Computed values

BN in P-6m2, no. 187, 2D form, 3 layers by PBE0@PBE -> valence band maximum below the vacuum level 7.0 eV
CdCl2-type NiCl2 in R-3m, sheet, 4 layers by rev-vdW-DF2 -> ⟨d_NN⟩ 2.384 Å, out-of-plane distance between the outermost atoms 19.75 Å, average spacing between neighboring layers 5.707 Å